We ran r2SCAN on a dilute O atom occupying a C lattice site in DyFeC₂ [Amm2, #38] (remark: 4f moments left out) and found that its solution enthalpy at the solid solubility limit is 3.39 eV, its ΔV is 2.2 Å³ per solute atom and its magnetic moment m of the solute is 0.1 μB. When silicon dissolved at low concentration in L12 Mn₃Ge [Pm-3m, #221] is calculated with r2SCAN (remark: it replaces Ge), the solution enthalpy at the solid solubility limit is 0.20 eV and the ΔV is -4.4 Å³ per solute atom. When antimony dissolved at low concentration in TiN is calculated with r2SCAN (remark: it replaces Ti), the solution enthalpy at the solid solubility limit is 5.47 eV and the ΔV is 8.0 Å³ per solute atom. When a dilute B atom occupying a C lattice site in cubic Ti₂C is calculated with r2SCAN, the solution enthalpy at the solid solubility limit is 0.90 eV and the ΔV is 2.4 Å³ per solute atom. When antimony dissolved at low concentration in eta-AuSn₄ [Ccce, #68] is calculated with r2SCAN (remark: it replaces Sn), the solution enthalpy at the solid solubility limit is 0.21 eV and the ΔV is 2.4 Å³ per solute atom. When aluminum dissolved at low concentration in YB₄ [P4/mbm, #127] is calculated with r2SCAN (remark: it replaces Y), the solution enthalpy at the solid solubility limit is 2.01 eV and the ΔV is -0.4 Å³ per solute atom. When a dilute Ta atom occupying a Mn lattice site in antiperovskite Mn₄N is calculated with r2SCAN, the solution enthalpy at the solid solubility limit is 0.99 eV, the ΔV is 3.9 Å³ per solute atom and the magnetic moment m of the solute is 0.1 μB. We ran r2SCAN on a dilute Cu solute in ScNiSn [P-62m] (remark: it replaces Ni) and found that its solution enthalpy at the solid solubility limit is 0.25 eV and its ΔV is 2.6 Å³ per solute atom. We ran r2SCAN on antimony dissolved at low concentration in Cu3Au-type CrPt₃ (remark: it replaces Cr) and found that its solution enthalpy at the solid solubility limit is 0.52 eV and its ΔV is 7.5 Å³ per solute atom. When sulfur dissolved at low concentration in YMgCu₄ [F-43m, #216] is calculated with r2SCAN (remark: it replaces Mg), the solution enthalpy at the solid solubility limit is 2.86 eV and the ΔV is 2.4 Å³ per solute atom. When aluminum dissolved at low concentration in pyrite-type PtBi₂ [Pa-3, #205] is calculated with r2SCAN+rVV10 (remark: it replaces Bi), the solution enthalpy at the solid solubility limit is 1.54 eV and the ΔV is -9.8 Å³ per solute atom. We ran r2SCAN on phosphorus dissolved at low concentration in Ti₃Ge [I-4, #82] (remark: it replaces Ge) and found that its solution enthalpy at the solid solubility limit is 0.25 eV and its ΔV is -5.8 Å³ per solute atom. We ran r2SCAN on niobium dissolved at low concentration in CaF2-type CoSi₂ (remark: it replaces Si) and found that its solution enthalpy at the solid solubility limit is 1.58 eV and its ΔV is 8.9 Å³ per solute atom. When tantalum dissolved at low concentration in SrRuO₃ [R-3c, #167] is calculated with r2SCAN (remark: it replaces Ru), the solution enthalpy at the solid solubility limit is -0.02 eV and the ΔV is 4.2 Å³ per solute atom. We ran r2SCAN on a dilute Al solute in CaPd2P2 [I4/mmm] (remark: it replaces P) and found that its solution enthalpy at the solid solubility limit is 0.90 eV and its ΔV is 4.9 Å³ per solute atom. When chromium dissolved at low concentration in Ti₆Si₂B [P-62m, #189] is calculated with r2SCAN (remark: it replaces Ti), the solution enthalpy at the solid solubility limit is 0.47 eV, the ΔV is -4.7 Å³ per solute atom and the magnetic moment m of the solute is 2.1 μB. We ran r2SCAN on copper dissolved at low concentration in NbPd₂ [Immm, #71] (remark: it replaces Pd) and found that its solution enthalpy at the solid solubility limit is 0.01 eV and its ΔV is -2.4 Å³ per solute atom. When tin dissolved at low concentration in Mn₂Al₃ [P4₁32, #213] is calculated with r2SCAN (remark: it replaces Al), the solution enthalpy at the solid solubility limit is 1.12 eV and the ΔV is 10.9 Å³ per solute atom. When zinc dissolved at low concentration in SrCu₄Sn₂ [I4/mcm, #140] is calculated with r2SCAN (remark: it replaces Cu), the solution enthalpy at the solid solubility limit is 0.32 eV and the ΔV is 4.4 Å³ per solute atom. When silicon dissolved at low concentration in BaAu₃Ge [P4/nmm, #129] is calculated with r2SCAN (remark: it replaces Ge), the solution enthalpy at the solid solubility limit is -0.03 eV and the ΔV is -4.2 Å³ per solute atom. When manganese dissolved at low concentration in D03 Fe₃Co is calculated with r2SCAN (remark: it replaces Co), the solution enthalpy at the solid solubility limit is 0.55 eV, the ΔV is 3.2 Å³ per solute atom and the magnetic moment m of the solute is 3.2 μB. When vanadium dissolved at low concentration in TaFe₂ [P6₃/mmc, #194] is calculated with r2SCAN (remark: it replaces Fe), the solution enthalpy at the solid solubility limit is 0.06 eV, the ΔV is 1.8 Å³ per solute atom and the magnetic moment m of the solute is -0.7 μB. We ran r2SCAN on a dilute Ni solute in Co3Ru [P-6m2] (remark: it replaces Ru) and found that its solution enthalpy at the solid solubility limit is -0.42 eV and its ΔV is -3.6 Å³ per solute atom. We ran r2SCAN on copper dissolved at low concentration in GaTi₃N₂ [P6₃/mmc, #194] (remark: it replaces Ga) and found that its solution enthalpy at the solid solubility limit is 0.52 eV and its ΔV is -0.4 Å³ per solute atom.